Calculated properties

| Crystal | System | Theory | Result |
|---|---|---|---|
| reaction Mo(N(CH3)2)4* + H* → Mo(N(CH3)2)3* + HN(CH3)2* on Mo(110) precovered with 11.4 H per nm² | 1.75 nm² surface supercell | rev-vdW-DF2 | Mo-N separation at the saddle point for the dissociating bond 2.31 Å; N-H bond length in the transition state (forming bond) 1.32 Å; imaginary frequency of the transition state (magnitude, rigid slab) 1100 cm^-1; total net Bader charge of the adsorbed species in the TS geometry -0.58 e; zero-point energy correction to the forward activation energy -0.04 eV |
| *Mo(NH2)F2 → *MoF2 + *NH2 on β-Mo2N(001) (Mo/N-terminated) | - | rev-vdW-DF2 | Mo-N separation at the saddle point for the dissociating bond 3.17 Å; imaginary frequency of the transition state (magnitude, rigid slab) 151 cm^-1; total net Bader charge of the adsorbed species in the TS geometry -1.08 e; zero-point energy correction to the forward activation energy -0.05 eV |